DFT results

Calculations on SnTiGe2Te2 [P4mm] (-1.2% uniaxial strain along [001]) with HSE06 yield a mean atomic volume of 22 Å³ per atom.

With GGA-PBEsol, we obtain for V5RhAl2 [P-4m2, #115] an elastic constant C33 of 386.4 GPa, an elastic constant C44 of 79.76 GPa, an isotropic Poisson ratio (VRH) of 0.282, a longitudinal sound speed in the polycrystalline material of 7.043 km s⁻¹, a shear sound speed (polycrystalline) of 3.880 km s⁻¹ and a θ_D from elastic constants of 543.8 K.